First-principles data

r²SCAN + harmonic transition-state theory gives a Si3≡Si• dangling bond near the Al2O3/Si(001) interface (0.5 Å into the Si from interface 2, the lower (001) face of Si against Al2O3, total charge -1, reaction: Si-H + H in a bond of the channel → bare Si + H2) (remark: one path at one site in one model; the bonds that change differ from those named; only H's modes are counted; no tunnelling; the same calculation in HSE06 missed its lab check) a kinetic isotope effect on the forward rate, hydrogen over deuterium (at 125 °C) of 2.9, a kinetic isotope effect on the forward rate, hydrogen over deuterium (at 400 °C) of 2.0, a kinetic isotope effect on the reverse rate, hydrogen over deuterium (at 125 °C) of 3.6 and a kinetic isotope effect on the reverse rate, hydrogen over deuterium (at 400 °C) of 2.6.
r²SCAN + harmonic transition-state theory gives V_O near the GeO2/Ge(001) interface (5.1 Å into the amorphous GeO2 from interface 2, total charge 0, reaction: Ge-Ge + HF → Ge-F + H-Ge) (remark: one path at one site in one model; may include a change elsewhere in the stack; only H's modes are counted, with one too many at the saddle; no tunnelling; not checked against measurements) a kinetic isotope effect on the forward rate, hydrogen over deuterium (at 125 °C) of 1.8, a kinetic isotope effect on the forward rate, hydrogen over deuterium (at 400 °C) of 1.4, a kinetic isotope effect on the reverse rate, hydrogen over deuterium (at 125 °C) of 1.0 and a kinetic isotope effect on the reverse rate, hydrogen over deuterium (at 400 °C) of 1.0.
r²SCAN + harmonic transition-state theory predicts that a regular Al–O bond near the Al2O3/In-terminated InAs(001) interface (2.4 Å into the amorphous Al2O3 from interface 1, the upper cation-terminated (001) face of InAs against Al2O3, total charge 0, reaction: among the atoms of Al-O + H2, a step that breaks O-Al, O-Al, Al-O, Al-O, Al-O, Al-O and H-H and forms In-H, Al-O, Al-O, O-Al and O-H) (remark: one path at one site in one model; a more direct path may be much lower; HSE06 and r2SCAN have different tops; only H's modes are counted, with one too many at the saddle; no tunnelling; not checked against measurements) has a kinetic isotope effect on the forward rate, hydrogen over deuterium (at 125 °C) of 1.6, a kinetic isotope effect on the forward rate, hydrogen over deuterium (at 400 °C) of 1.5, a kinetic isotope effect on the reverse rate, hydrogen over deuterium (at 125 °C) of 2.1 and a kinetic isotope effect on the reverse rate, hydrogen over deuterium (at 400 °C) of 1.5.
r²SCAN + harmonic transition-state theory gives a regular Si-O bond near the interface of SiO2 on the polar faces of GaN (1.3 Å into the amorphous SiO2 from interface 1, the Ga face, (0001), of GaN against SiO2, total charge 0, reaction: among the atoms of Si-O + HCl, a step that breaks O-H and forms O-H) (remark: one path at one site in one model; a more direct path may be much lower; only H's modes are counted; no tunnelling; not checked against measurements) a kinetic isotope effect on the forward rate, hydrogen over deuterium (at 125 °C) of 2.9, a kinetic isotope effect on the forward rate, hydrogen over deuterium (at 400 °C) of 2.0, a kinetic isotope effect on the reverse rate, hydrogen over deuterium (at 125 °C) of 3.0 and a kinetic isotope effect on the reverse rate, hydrogen over deuterium (at 400 °C) of 2.1.
r²SCAN + harmonic transition-state theory predicts that a regular O atom near the interface of SiO2 on Si0.75Ge0.25(001) strained to Si (0.2 Å into the Si0.75Ge0.25 from interface 2, total charge +1, reaction: H in a bond of the channel → H on the interface's O) (remark: one path at one site in one model; more than one step, with one saddle converged; only H's modes are counted; no tunnelling; not checked against measurements) has a kinetic isotope effect on the forward rate, hydrogen over deuterium (at 125 °C) of 2.6, a kinetic isotope effect on the forward rate, hydrogen over deuterium (at 400 °C) of 1.8, a kinetic isotope effect on the reverse rate, hydrogen over deuterium (at 125 °C) of 5.8 and a kinetic isotope effect on the reverse rate, hydrogen over deuterium (at 400 °C) of 2.8.
r²SCAN+rVV10 + harmonic transition-state theory gives an O DB with three Hf back bonds near the amorphous HfO2/monolayer MoS2 interface (1.4 Å into the amorphous HfO2 from interface 2, total charge 0, reaction: O-H + H′2 → O-H′ + HH′) (remark: one path at one site in one model; more than one step, with one saddle converged; only H's modes are counted; no tunnelling; not checked against measurements) a kinetic isotope effect on the forward rate, hydrogen over deuterium (at 125 °C) of 2.4, a kinetic isotope effect on the forward rate, hydrogen over deuterium (at 400 °C) of 2.2, a kinetic isotope effect on the reverse rate, hydrogen over deuterium (at 125 °C) of 2.4 and a kinetic isotope effect on the reverse rate, hydrogen over deuterium (at 400 °C) of 2.2.
r²SCAN + harmonic transition-state theory gives a Si dangling bond (backed by three C) near the interface of nitrided SiO2 on the polar faces of 4H-SiC (0.7 Å into the 4H-SiC from interface 1, the Si face, (0001), of 4H-SiC against nitrided SiO2, total charge 0, reaction: Si-H + NH3 → Si-NH2 + H2) (remark: one path at one site in one model; an end point may not be fully relaxed; only H's modes are counted; no tunnelling; not checked against measurements) a kinetic isotope effect on the forward rate, hydrogen over deuterium (at 125 °C) of 4.5, a kinetic isotope effect on the forward rate, hydrogen over deuterium (at 400 °C) of 2.6, a kinetic isotope effect on the reverse rate, hydrogen over deuterium (at 125 °C) of 2.4 and a kinetic isotope effect on the reverse rate, hydrogen over deuterium (at 400 °C) of 2.0.
r²SCAN + harmonic transition-state theory predicts that an O vacancy near the interface of amorphous Y2O3 on amorphous SiO2 (1.3 Å into the amorphous Y2O3 from interface 1, total charge 0, reaction: among the atoms of the O vacancy + H2, a step that breaks Y-O, Y-H, Y-O and Y-H and forms Y-H, Y-O, Y-H and Y-H) (remark: one path at one site in one model; a more direct path may be much lower; an end point may not be fully relaxed; more than one step, with one saddle converged; only H's modes are counted, with one too many at the saddle; no tunnelling; not checked against measurements) has a kinetic isotope effect on the forward rate, hydrogen over deuterium (at 125 °C) of 1.0 and a kinetic isotope effect on the forward rate, hydrogen over deuterium (at 400 °C) of 1.0.
r²SCAN + harmonic transition-state theory gives a Ge dangling bond backed by two Ge atoms and one Si atom near the interface of SiO2 on Si0.25Ge0.75(001) at its own lattice constant (0.5 Å into the Si0.25Ge0.75 from interface 2, total charge 0, reaction: Ge• + HF → Ge-F + H) (remark: one path at one site in one model; a route with other bond changes is lower; only H's modes are counted; no tunnelling; not checked against measurements) a kinetic isotope effect on the forward rate, hydrogen over deuterium (at 125 °C) of 8.0, a kinetic isotope effect on the forward rate, hydrogen over deuterium (at 400 °C) of 3.3, a kinetic isotope effect on the reverse rate, hydrogen over deuterium (at 125 °C) of 1.4 and a kinetic isotope effect on the reverse rate, hydrogen over deuterium (at 400 °C) of 1.4.